DFT results

* the transition state of the gas-phase ligand exchange GeH4 + BCl3 → GeH3Cl + BHCl2, singlet path: ωB97X-D3(BJ) B-H distance (forming bond) 1.26 Å, B–H Mayer bond order (forming bond) 0.60